First-principles data

1. Zr2FeSi2 (zirconium iron silicide) [C2/m], C_i^0 defect, cell size N_atoms = 30: DFT-LDA DOS within ~0.4 eV of EF 0.615 states/eV per atom